First-principles data

| crystal | symmetry | system | theory | remark | E_surf with the bulk solid and H2 molecules as reference states [J/m^2] |
|---|---|---|---|---|---|
| hexagonal-diamond Ge | P63/mmc | (10-10) surface, 3.5 Å film, hydrogen-capped | PBE | doubtful: it includes the strain energy of another functional's geometry | 0.287 |